formula, space group, method, bulk modulus B [GPa]
Cu2HgIn2Se5, Cm, MACE-MPA-0+D3(BJ) (machine-learned potential), 56
Li2PdBr6, R-3, DFT-LDA, 23